Computed values

[HSE03] Ti4N4SO [Cm] (remark: doubtful: it includes the strain energy of another functional's geometry): mixing energy relative to Ti₂N₂O and Ti₂N₂S in the Cmc21 structure = 4.102 meV atom⁻¹